Computed values

compound	case	method	remark	biaxial strain of the CuInP2S6 layer [%]	magnitude of the electrostatic potential step across a lone CuInP2S6 layer on this lattice [V]	biaxial strain of the WS2 layer [%]
heterobilayer with WS₂ on top of polar CuInP₂S₆	2×2 on 1×1 cells, the polar layer strained to fit	r2SCAN+rVV10	not checked against measurements	4.27	0.505	0.00